cubic Ca3In2Si3O12 (Ia-3d, cubic) | r2SCANh | calculated energy gap 5.5 eV
tetragonal AgCuCdSnS4 (I-4, tetragonal), wavelength: 850, thickness: 800, diameter: 10, bias: 2.8, gap: HSE06, bands: hse06, hole mobility: 16 | a device simulation on DFT inputs (remark: with an input set by hand) | hole mobility in the photodiode 16.0 cm² V⁻¹ s⁻¹
tetragonal CuIn3Sb2Te2 (P-4m2, tetragonal) | HSEsol | calculated E_g^dir 0.56 eV | theoretical density 5.94 g/cc | energy above the lowest-energy combination of other phases 10 meV per atom
B3 aluminum monophosphide | r2SCAN+rVV10 | maximum directional lattice thermal conductivity at 300 K from the Boltzmann transport equation with r2SCAN 105.68 W/mK
chalcopyrite BeSnAs2 (I-42d, tetragonal) | strained cells' stresses (r2SCAN+rVV10) | P-wave modulus (AMSET input) 132 GPa
cubic ZrOSe (221) (P213, cubic) | r²SCAN | surface energy 0.8 J/m²
Li2ZrTeO6 (R3) | PBE0, of the electrons alone, at long wavelengths | double refraction 0.034 | refractive index 1.932
scheelite zirconium orthogermanate | strained cells' levels (r2SCAN, without spin-orbit coupling) | electron deformation potential 4.4 eV
Sc3MgIn4 (I4/mmm) | r²SCAN (remark: the magnetic order is undecided) | maximum local magnetic moment 0.38 μ_B | magnetization 0.06 T | spin polarization ratio at the Fermi energy (absolute value) 10 % | min(E_non-FM) − E_FM 1 meV per magnetic atom
MnBO3 (C2/c), gap: G0W0, wavelength: 365, period: 100, width: 30, height: 150 | Meep, on r2SCAN+U with the gap of VASP's G0W0@r2SCAN | extinction ratio of the wire grid at 365 nm 5.8 dB | 365 nm transmittance as a wire-grid polarizer 73 %
B2 cobalt monoaluminide | GGA-PBEsol | shear modulus G 128 GPa | E 315 GPa [expt.: Young's modulus 294 GPa (B2)]
beta-cadmium diphosphide (P43212, tetragonal) | r2SCAN+rVV10 | maximum directional lattice thermal conductivity at 300 K from the Boltzmann transport equation with r2SCAN 8.43 W/mK
monoclinic TlIn5S8 (Cm, monoclinic) | r2SCAN+rVV10 | atomic volume 23 A^3/atom
tetragonal NbCuSi2 (P4/nmm, tetragonal) | r²SCAN | calculated energy gap 0.0 eV
tetragonal ordered Mg0.25Cd0.75S (I-42m, tetragonal) | r²SCAN | shear modulus G 18 GPa | E 49 GPa
Ag2CdSiTe2Se2 (C2) | G0W0 with spin-orbit coupling | calculated energy gap 1.6 eV
cubic In3O4 (Fd-3m, cubic) | Boltzmann equation in r2SCAN | mean phonon Γ/ω at 300 K (r2SCAN BTE) 14.75 %
cubic Lu3Os3Ga8Sb (Pm-3m, cubic), temperature: 300, mass of: Lu, mass: 45.0 | Boltzmann equation in the hybrid HSE06, with Lu's mass set to 45 (remark: without scattering by electrons; metallic, and in good metals electrons carry most of the heat; the lattice part leaves out scattering by electrons, so may be too high) | ⟨κ_l⟩ (300 K, BTE, HSE06, one element assigned a different mass) 3.43 W/mK | κ_L along the highest-κ_L direction with one element's mass modified (BTE, HSE06, 300 K) 3.43 W/mK | lowest directional κ_L at 300 K from the HSE06 phonon Boltzmann transport equation with one element's mass modified 3.43 W/mK | lattice thermal conductivity anisotropy ratio κ_max/κ_min at 300 K (BTE, HSE06, one element's mass changed) 1.00 | average κ_L without isotope scattering at 300 K (HSE06 BTE, one element's mass modified) 3.44 W/mK | a-axis phonon thermal conductivity κ_ph at T = 300 K from HSE06 Boltzmann transport with one element's mass artificially changed 3.43 W/mK
orthorhombic LaTa3O9 (Pnma, orthorhombic) | r2SCANh | net spin moment 0.0 μB/atom
tetragonal Sr2GdCu2TaO8 (I4/mcm, tetragonal) | r2SCAN+U | atomic volume 12 A^3/atom
Sc2CuSi3 (Fmmm), gap: HSE06 | Meep, on r2SCAN | mask-induced best-focus difference between two pitches 9.2 nm | contrast for dense lines and spaces on the mask 92.5 %
BaGaBi2 (Cmcm) | r2SCAN, from the optical spectrum | ω_p,intra 4.00 eV
monoclinic ZrMoO5 (C2/c, monoclinic) | HSE | static dielectric constant κ 28
MgIn2GeN4 (I-42m) | G0W0 with the Wannier-Mott model (from r2SCAN) (remark: with the binding by the Wannier-Mott model) | calculated optical bandgap at the G0W0/BSE level 2.07 eV | energy of the lowest-lying direct excitonic state at the G₀W₀+BSE level 2.07 eV
trigonal GeSb4S4 (P-3m1, trigonal) | r2SCAN+D4 | visible light transmittance of a film 10 nm thick 17 % | width of the spectral range with hyperbolic behavior 0.00 eV | chroma 4 | L* value 77 | a* (+ red, − green) 2 | b* (yellowness/blueness) -4
tetragonal strontium hafnium oxide (110) | r²SCAN | surface energy 1.3 J/m²
monoclinic CaLaMnSbO6 (Pc, monoclinic) | r²SCAN | net spin moment 0.0 μB/atom
monoclinic Al2SnCl8 (tin(II) tetrachloroaluminate) (C2/c, monoclinic) | r2SCAN+rVV10 | shear modulus G 5 GPa | E 14 GPa
orthorhombic Ba2La3NdCu2O10 (Amm2, orthorhombic) | HSE (remark: 4f levels left out) | calculated energy gap 3.6 eV
PmAl3 (P63/mmc) | r²SCAN | enthalpy of formation -0.5 eV/atom
orthorhombic NaAgAs (Imm2, orthorhombic) | r²SCAN | electron–phonon coupling constant times mean square phonon energy (r2SCAN, including any spin–orbit correction) 67 meV² | logarithmic average phonon frequency ω_log 11.6 meV
monoclinic Bi2(SO4)3 (dibismuth trisulfate) (C2/c, monoclinic), (20-1) facet | r²SCAN | IP 8.2 eV